Calculated properties

Calculations on substitutional gallium on the silicon site in beta-silicon nitride (in its lowest form at each charge) with r2SCAN (remark: not checked against measurements) yield a relaxation volume of the defect with charge 0 of 6.6 Å³.

Calculations on a vacancy of N in rock-salt TiN [Fm-3m] with PBEsol (remark: not checked against measurements) yield a V_rel of -0.3 Å³, a dE_f/dε for biaxial strain in the (001) plane, tension positive of 10 meV/% and a strain derivative of the defect formation energy under uniaxial tension along [100] of 4 meV/%.

With HSE06, we obtain for F on O's site next to a vacancy of O in cubic Sc2O3 [Ia-3] (in its lowest form at each charge) (remark: not checked against measurements) a relaxation volume of the defect with charge 0 of 2.7 Å³.

Calculations on a vacancy on the carbon sublattice paired with substitutional boron on the carbon site in 4H-silicon carbide (in its lowest form at each charge) with HSE06 (remark: not checked against measurements) yield a relaxation volume of the defect with charge 0 of 3.2 Å³, a rate of change of formation energy with (001) in-plane biaxial tensile strain at charge 0 of -49 meV/%, a dE_f/dε for uniaxial stress ∥ [100] (ε > 0 in tension, q = 0, min. over orientations) of -62 meV/% and a strain derivative of the defect formation energy for uniaxial stress along [100] (tensile strain positive), charge state 0, maximum over defect orientations of 57 meV/%.